When the 193Ir Mössbauer parameters of IrNi4Pd in P4/mmm, #123 is calculated with DFT-r2SCAN, the ΔEQ(Ir) is 0.35 mm/s, the main component Vzz of the EFG tensor at Ir is 2.25 ×10²¹ V/m² and the EFG asymmetry parameter η at the Ir site is 0.00. We ran DFT-r2SCAN on the 193Ir Mössbauer spectrum of LaIrZnAl in R3m and found that its ΔEQ(Ir) is 5.26 mm/s, its main component Vzz of the EFG tensor at Ir is 34.1 ×10²¹ V/m² and its EFG asymmetry parameter η at the Ir site is 0.00. We ran DFT-r2SCAN on the 193Ir Mössbauer parameters of Ag2IrMg8 in Immm, #71 and found that its ΔEQ(Ir) is 1.58 mm/s, its main component Vzz of the EFG tensor at Ir is 9.12 ×10²¹ V/m² and its EFG asymmetry parameter η at the Ir site is 0.90. We ran DFT-r2SCAN on the 197Au Mössbauer parameters of Au2Sc3 in P4/mbm, #127 and found that its ΔEQ(Au) is 3.26 mm/s, its main component Vzz of the EFG tensor at Au is 30.7 ×10²¹ V/m² and its EFG asymmetry parameter η at the Au site is 0.06. We ran DFT-r2SCAN on the 193Ir Mössbauer parameters of AsCaIr in I41md, #109 and found that its ΔEQ(Ir) is -3.48 mm/s, its main component Vzz of the EFG tensor at Ir is -20.4 ×10²¹ V/m² and its EFG asymmetry parameter η at the Ir site is 0.82. We ran DFT-r2SCAN on the 197Au Mössbauer parameters of AgAuZn6 in R-3, #148 and found that its ΔEQ(Au) is 1.61 mm/s, its main component Vzz of the EFG tensor at Au is 15.1 ×10²¹ V/m² and its EFG asymmetry parameter η at the Au site is 0.01. When the 197Au Mössbauer spectrum of SrAgAu in Pnma is calculated with DFT-r2SCAN, the ΔEQ(Au) is 1.87 mm/s, the main component Vzz of the EFG tensor at Au is 17.3 ×10²¹ V/m² and the EFG asymmetry parameter η at the Au site is 0.33. We ran DFT-r2SCAN on the 197Au Mössbauer spectrum of Sr2Au2In in C2/c and found that its ΔEQ(Au) is 3.21 mm/s, its main component Vzz of the EFG tensor at Au is 29.9 ×10²¹ V/m² and its EFG asymmetry parameter η at the Au site is 0.26. We ran DFT-r2SCAN on the 197Au Mössbauer parameters of AgAu3 in P63/mmc, #194 and found that its ΔEQ(Au) is -0.43 mm/s, its main component Vzz of the EFG tensor at Au is -3.96 ×10²¹ V/m² and its EFG asymmetry parameter η at the Au site is 0.29. When the 197Au Mössbauer spectrum of AgAuO2 in I4122 is calculated with DFT-r2SCAN, the ΔEQ(Au) is 2.07 mm/s, the main component Vzz of the EFG tensor at Au is 19.0 ×10²¹ V/m² and the EFG asymmetry parameter η at the Au site is 0.41. We ran DFT-r2SCAN on the 197Au Mössbauer spectrum of Ba2PdAu in P21/m and found that its ΔEQ(Au) is 2.05 mm/s, its main component Vzz of the EFG tensor at Au is 19.0 ×10²¹ V/m² and its EFG asymmetry parameter η at the Au site is 0.33. We ran DFT-r2SCAN on the 193Ir Mössbauer parameters of AuGa2Ir2 in P4/mbm, #127 and found that its ΔEQ(Ir) is -1.83 mm/s, its main component Vzz of the EFG tensor at Ir is -10.8 ×10²¹ V/m² and its EFG asymmetry parameter η at the Ir site is 0.79. When the 193Ir Mössbauer spectrum of AuSnIrS3 in Cmcm is calculated with DFT-r2SCAN, the ΔEQ(Ir) is -1.71 mm/s, the main component Vzz of the EFG tensor at Ir is -9.70 ×10²¹ V/m² and the EFG asymmetry parameter η at the Ir site is 0.96. We ran r²SCAN+rVV10 on the 197Au Mössbauer parameters of AuBaSe3Y in Cmcm, #63 and found that its ΔEQ(Au) is -1.00 mm/s, its main component Vzz of the EFG tensor at Au is -8.34 ×10²¹ V/m² and its EFG asymmetry parameter η at the Au site is 0.92. When the 197Au Mössbauer parameters of AuRh2Te4 in C2/m, #12 is calculated with DFT-r2SCAN, the ΔEQ(Au) is -1.57 mm/s, the main component Vzz of the EFG tensor at Au is -14.8 ×10²¹ V/m² and the EFG asymmetry parameter η at the Au site is 0.04. When the 193Ir Mössbauer parameters of IrNbTi3 in P-1, #2 is calculated with DFT-r2SCAN, the ΔEQ(Ir) is -1.98 mm/s, the main component Vzz of the EFG tensor at Ir is -12.5 ×10²¹ V/m² and the EFG asymmetry parameter η at the Ir site is 0.35. When the 197Au Mössbauer spectrum of DyAuAl in Pnma is calculated with DFT-r2SCAN, the ΔEQ(Au) is 1.25 mm/s, the main component Vzz of the EFG tensor at Au is 10.7 ×10²¹ V/m² and the EFG asymmetry parameter η at the Au site is 0.82. When the 193Ir Mössbauer parameters of IrNiW in Imm2, #44 is calculated with DFT-r2SCAN, the ΔEQ(Ir) is 1.63 mm/s, the main component Vzz of the EFG tensor at Ir is 10.5 ×10²¹ V/m² and the EFG asymmetry parameter η at the Ir site is 0.23. We ran DFT-r2SCAN on the 197Au Mössbauer spectrum of LaAg3Au in P21/m and found that its ΔEQ(Au) is -1.88 mm/s, its main component Vzz of the EFG tensor at Au is -17.7 ×10²¹ V/m² and its EFG asymmetry parameter η at the Au site is 0.02. When the 193Ir Mössbauer parameters of Al2IrLa8 in C2/m, #12 is calculated with DFT-r2SCAN, the ΔEQ(Ir) is 3.47 mm/s, the main component Vzz of the EFG tensor at Ir is 22.4 ×10²¹ V/m² and the EFG asymmetry parameter η at the Ir site is 0.12. When the 197Au Mössbauer spectrum of Sm3Au3Sb4 in I-43d is calculated with r²SCAN+rVV10, the ΔEQ(Au) is 0.03 mm/s, the main component Vzz of the EFG tensor at Au is 0.24 ×10²¹ V/m² and the EFG asymmetry parameter η at the Au site is 0.00. We ran DFT-r2SCAN on the 197Au Mössbauer spectrum of LaNiAuAl2 in P4/nmm and found that its ΔEQ(Au) is 0.55 mm/s, its main component Vzz of the EFG tensor at Au is 5.21 ×10²¹ V/m² and its EFG asymmetry parameter η at the Au site is 0.00. We ran r²SCAN+rVV10 on the 193Ir Mössbauer parameters of Bi2ClIrSe4 in C2/m, #12 and found that its ΔEQ(Ir) is 1.48 mm/s, its main component Vzz of the EFG tensor at Ir is 8.80 ×10²¹ V/m² and its EFG asymmetry parameter η at the Ir site is 0.74. We ran r²SCAN+rVV10 on the 197Au Mössbauer parameters of AuI2K5O2 in Pbam, #55 and found that its ΔEQ(Au) is -5.85 mm/s, its main component Vzz of the EFG tensor at Au is -55.0 ×10²¹ V/m² and its EFG asymmetry parameter η at the Au site is 0.12.